Computed values

Formula, Case, Theory, Remark, "Classical thermal barrier for electron capture from the 1D configuration-coordinate model, starting charge state 0 [eV]", "Marcus-theory energy barrier to electron capture, initial charge 0 [eV]", Marcus barrier for hole capture in charge state -1 [eV]
Si, "pair made of a substitutional C impurity and the N interstitial, overall spin moment 1 μB when the defect charge is 0, 0 μB when it is -1", HSE, "such barriers missed their lab check, and real ones can be far lower", 0.00, 0.00, 1.01